Simulation summary

Calculations on Ni interstitial at the As core of the perfect 60° dislocation in cubic gallium(III) arsenide [F-43m, No. 216] (Burgers vector 1/2⟨110⟩, line along ⟨110⟩, glide plane (111), core structure: glide set, with a 5/7 ring and a single period, one defect per 16.0 Å of line) with r2SCAN yield a nearest-neighbor distance of Ni at the dislocation core, charge state 0 of 2.20 Å, a q_Löwdin(Ni) at the dislocation core, defect charge q = 0 of 0.50 e, a distance of the lowest-energy site from the dislocation core centre, charge state 0 of 0.5 Å and a ΔV/V (Voronoi) of its most favorable site in the clean core (q = 0) of 0.3 %.
Calculations on H at an S vacancy near the interface of hexagonal BN with monolayer MoS<sub>2</sub> (1.5 Å into the monolayer MoS2 from interface 1) with r²SCAN+rVV10 (remark: one site in one model; shallow levels aren't counted; includes a wider rearrangement of the stack) yield an energetically favoured charge state with the Fermi level at the valence-band maximum of single-layer MoS<sub>2</sub> of 1 e and a ground-state defect charge q with ε<sub>F</sub> at the monolayer MoS<sub>2</sub> conduction-band minimum of -1 e.
Calculations on C on Si's site near the interface of nitrided SiO2 on the polar faces of 4H-SiC (1.1 Å into the 4H-SiC from interface 2, the C face, (000-1), of 4H-SiC against nitrided SiO2, at a site bonded to 2 C + 2 N) with HSE06 (remark: one site in one model; this method missed its lab check) yield a -1/-2 trap level above the valence band edge of 4H-SiC of 2.35 eV, an ε(-1/-2) relative to the conduction band minimum of 4H-SiC, measured downward of 0.78 eV, a trap energy E<sub>T</sub> − E<sub>V</sub> for the -1/-2 transition, with respect to the a-SiO<sub>2</sub> valence band of 4.64 eV and a (-1/-2) charge transition level below the CBM of amorphous SiO<sub>2</sub> of 2.84 eV.
Calculations on the band of the umbrella of CH3 bonded to Al (one mode per cell) at the reacting site after the step AlMe3 → AlMe2* + Me* on uncovered (0001) face of ruthenium (1.0 nm² cell) with r²SCAN+rVV10 (remark: such values missed their lab check in r2SCAN+rVV10; the product may have lower forms) yield a harmonic vibrational frequency of 1194 cm⁻¹ and a harmonic frequency with H replaced by D of 936 cm⁻¹.
With LAK on r²SCAN geometries, we obtain for a Zn atom (bonded to 4 O; 3.33 Å from the defect) at an O vacancy with one H 3.7 Å away (charge +1; as H on metal; the missing O was bonded to 3 In and 2 Zn; the metals nearest to the vacant site are Zn at 2.2 Å, In at 2.2 Å, In at 2.3 Å, In at 2.5 Å and Zn at 2.5 Å) in a-InGaZnO (In:Ga:Zn = 2:1:3) (remark: such values missed their lab check; a learned potential made the glass) an electric quadrupole interaction constant C_Q(⁶⁷Zn) of 16.7 MHz.
Calculations on a Cl atom (bonded to Hf of the surface) of reacted GeCl4 (split into Cl3Ge (on O) and Cl (on Hf)) on amorphous HfO2 with 6.7 OH per nm² (coverage 0.84 per nm²) with PBEsol ΔSCF on r²SCAN+rVV10 geometries (remark: not checked against measurements; one small patch, and a learned potential made the glass; other products may be lower) yield a Cl 2p3/2 XPS chemical shift referenced to the Cl atom bonded to Ge in the free GeCl<sub>4</sub> molecule of -3.71 eV.
With PW6B95-D3(BJ)//ωB97X-D3(BJ), we obtain for the gas-phase conversion of TaBr<sub>4</sub>I to TaBr<sub>3</sub>I<sub>2</sub> via protonolysis by HI with release of HBr (remark: the same calculation in ωB97M-V missed its lab check on transition metals' reaction enthalpies) a reaction enthalpy ΔH<sub>r</sub> (298 K) of 8.6 kJ mol⁻¹.
With PBEsol ΔSCF on r²SCAN+rVV10 geometries, we obtain for an O atom (in C4H10AlO; bonded to C and Al) of the adsorbed product of the step O-H* + AlMe2(OiPr) → O-AlMe(OiPr)* + CH4 on dimerized Ge(100) (2×1) fully covered by OH/H pairs, one per dimer, with the OH groups in line along one side of the row (coverage 0.78 per nm²) (remark: not checked against measurements; the product may have lower forms) an O 1s core-level shift (CLS) referenced to the O with bonded neighbors C and Al in the free Me2Al(OiPr) molecule of -1.75 eV.
With rev-vdW-DF2, we obtain for the band of the rock of CH3 bonded to C (mixed with the skeletal bend at CH bonded to two C and N; skeletal bend at N bonded to two C and two Mo; the 6th highest in wavenumber of 8 such; one mode per cell) at the reacting site after the step SiH3(NiPr2) → SiH3* + NiPr2* on uncovered (110) face of molybdenum (1.1 nm² cell) (remark: not checked against measurements; the product may have lower forms) an IR intensity per cell with the field normal to the surface of 0.0 km/mol.
Calculations on the aqueous cleavage of the Si-Ge bond of SiH2(GeH3)-GeH3 (a cluster model of SiGe) by water (1 further explicit water, in pure water, direct path with no adduct) with ωB97M-V/SMD//B3LYP-D4 (remark: this method missed its lab check; the change with temperature is unreliable; ωB97M-V's barriers for Ge and SiGe are far above those from measured etch rates) yield a maximum Gibbs energy rise from the reactants or any minimum to a later transition state at 80 °C of 149.8 kJ mol⁻¹, a log₁₀(k<sub>TST</sub>/s⁻¹) per bond (pure H₂O, 80 °C) of -9.3, a maximum Gibbs energy rise from the reactants or any minimum to a later transition state at 160 °C of 160.6 kJ mol⁻¹ and a log₁₀(k<sub>TST</sub>/s⁻¹) per bond (pure H₂O, 160 °C) of -6.4.
Calculations on the aqueous cleavage of the Si-O bond of Si(OH)3-OH by water (helped by NH4⁺) (3 further explicit waters, etchant at 1 mol/L, associative path) with ωB97M-V/SMD//B3LYP-D4 (remark: this method missed its lab check; in ωB97M-V/SMD it lies below a neighboring minimum, so is no barrier from that side) yield a Gibbs free energy difference ΔG at 25 °C of transition state 1 (Si-O formation accompanied by H transfer) with respect to the sum of the isolated reactants of 88.0 kJ mol⁻¹ and a ΔG‡ of the second TS (Si–O scission with H transfer, 25 °C) measured from the separated reactants of 85.7 kJ mol⁻¹.
Calculations on an O atom (bonded to O, and to 2 Zr of the surface) of intact adsorbed O3 on clean m-ZrO<sub>2</sub>(-111) (coverage 0.75 per nm²) with r²SCAN on r²SCAN+rVV10 geometries (remark: less sure, as electrons probably drifted into a level that the hole pulls down) yield a Bader charge on O in the core-hole state, including the charge of the hole of -0.37 e and a ΔN<sub>Bader</sub> of the adsorbate (core-hole state minus ground state, overestimates charge transfer) of 0.43.
Calculations on the band of the Si-O stretch of O bonded to Ga and Si (one mode per cell) at the reacting site after the step O-SiH2(NEt2)* + H2O → O-SiH2(OH)* + HNEt2 (earlier: SiH2(NEt2)2 binds at O-H and loses NEt2 as HNEt2) on amorphous InGaZnO<sub>4</sub> surface carrying 6.9 × 10¹⁴ OH/cm² (1.2 nm² cell) with PBEsol (remark: not checked against measurements; one small patch, and a learned potential made the glass; the product may have lower forms) yield an IR intensity per cell with the field normal to the surface of 6.3 km/mol.
With r²SCAN ΔSCF on r²SCAN+rVV10 geometries, we obtain for a C atom (in C2H5; bonded to 2 H and C, and to 3 Ni of the surface) of the adsorbed product of the step ZnEt2 → ZnEt* + Et* on uncovered (111) face of nickel (coverage 1.20 per nm²) (remark: its lab check passed, but had no case like this; the product may have lower forms) a C 1s core-level binding energy relative to E<sub>F</sub> (calibrated against one experimental peak) of 284.02 eV.
With r2SCAN, we obtain for Pt on Ti's site in Ti2CN [I41/amd] (an ordered alloy) a net Bader charge of platinum of 0.68 e, a Pt magnetic moment of 0 μ_B, a relaxation volume ΔV<sub>rel</sub> of 2.7 Å^3, a d<sub>min</sub>(Pt-C) of 2.10 Å and a d<sub>min</sub>(Pt-N) of 2.15 Å.
Calculations on Os on Ti's site in rutile TiO2 [P42/mnm] (charge +1, spin 3/2, about D2h symmetry, nucleus: Os with 6 O at 1.94 to 1.96 Å, part of the defect and with the most spin) with HSE06 (remark: transition-metal guests' couplings missed their lab check; much of the isotropic part may be the PAW potential's error; the PAW potential made test molecules' isotropic parts too large; the orbital term is left out, and may be large; the isotropic part lacks core polarization; in a test radical the isotropic part was over 25% off the all-electron value) yield a smallest-magnitude principal Os-189 HFCC of -312 MHz, a principal value of A(¹⁸⁹Os) of intermediate magnitude of -314 MHz and a largest-magnitude principal value of the ¹⁸⁹Os hyperfine tensor of -317 MHz.